According to r2SCAN+SOC, Ir(La)⁰ in tetragonal LaIrSbO (P4/nmm) (pure-element reservoirs, 32-atom supercell) has a defect formation energy of 7.01 eV.
According to DFT (PBEsol), a neutral Mg vacancy in LiMgCl2Br (P21/m) (30-atom cell, from the pure elements) has a defect formation energy of 6.76 eV.
According to r2SCAN+D4, a neutral Zn-on-S antisite (site 4 of 4) in Mg2Zn3S4Se (Imm2) (30-atom cell) has a calculated widest gap near the Fermi level of 1.010 eV and a calculated gap between filled and empty levels of 0.571 eV.
At the HISS level, the (110) face of cubic TiRhCoZn (F4̄3m) (thickness t = 6.2 Å) shows a density of states within about 0.2 eV of the Fermi level of 0.496 states/eV per atom.